With r2SCAN+rVV10, we obtain for a perovskite-type BaTiO3/CaTiO3 superlattice with (001) interfaces (1 and 1 cation planes in turn, stress-free, space group Pmm2) (remark: not checked against measurements) a greatest distance of any O atom from its ideal site of 0.12 Å.